DFT results

Formula, Symmetry, Case, Method, Remark, Result
C15 NbCr2, Fd-3m, -, LDA, -, density of states within about 0.4 eV of the Fermi level 1.164 states/eV per atom
Au4ZnGe, Fddd, "neutral vacancy on the Ge sublattice, 36-atom host supercell", PBEsol, -, density of states within about 0.4 eV of the Fermi level 0.361 states/eV per atom
Mg3Sc2Co2, P2/m, -, N12, -, density of states within about 0.4 eV of the Fermi level 0.809 states/eV per atom
RuRh7Pt4, P-3m1, "Au substituting for Rh (site 4 of 4), 3.57% Au", vdW-DF3-opt1, -, density of states within about 0.4 eV of the Fermi level 1.462 states/eV per atom
La6RhCo2, P-31m, "Zr-for-La substitution, substituted fraction x = 1/18", HSE06, -, density of states within about 0.4 eV of the Fermi level 0.730 states/eV per atom
Heusler TaCo2Al, -, "Zn-for-Co substitution, substituted fraction x = 1/16", LDA, -, density of states within about 0.4 eV of the Fermi level 0.726 states/eV per atom; spin polarisation near the Fermi level -9.75 %; net spin moment of the cell 11.96 μB; largest spin moment on one atom 0.822 μB
Ca2Y3S6, C2/m, -, r2SCAN, doubtful, density of states within about 0.4 eV of the Fermi level 0.240 states/eV per atom
ScNi5Ga7, Imm2, -, HISS, "doubtful: the average over energy may be far from the value at the Fermi level itself, and can even change the other way", density of states within about 0.4 eV of the Fermi level 0.312 states/eV per atom
L12 ScGa3, Pm-3m, "Zn substituting for Ga, 1 in 24", vdW-DF2, -, density of states within about 0.4 eV of the Fermi level 0.365 states/eV per atom
Rh3GeBi2, Cmc21, -, rev-vdW-DF2, -, density of states within about 0.4 eV of the Fermi level 0.535 states/eV per atom
LaCu4Ga6, P-6m2, "Si-for-Ga substitution (12-fold site), substituted fraction x = 1/18", r2SCAN+SOC, -, density of states within about 0.4 eV of the Fermi level 0.304 states/eV per atom
V5Sb4, I4/m, "W-for-vanadium substitution (12-fold site), substituted fraction x = 1/15", HSE12s, -, density of states within about 0.4 eV of the Fermi level 0.445 states/eV per atom